## Pt2SeS (P-4)
HSE06 hybrid DFT results
ΔHf: -0.51 eV per atom

## Ag2Ir2O7 (Fd-3m)
r2SCAN meta-GGA results
atomic volume: 11.6 Å3/atom